crystal	case	method	remark	oxygen-17 quadrupolar coupling C_Q [MHz]
reduced-density amorphous InGaZnO4 (ρ = 5.24 g cm⁻³)	O atom (bonded to 3 In; 2.74 Å from the defect) at interstitial H (charge -1; as H on metal; nearest metals In at 1.8 Å, In at 1.9 Å, Zn at 2.8 Å, Zn at 3.0 Å and Zn at 3.3 Å)	LAK on r2SCAN geometries	such values missed their lab check; a learned potential made the glass; usually not the lowest form at this charge; includes a lasting rearrangement of the glass	4.45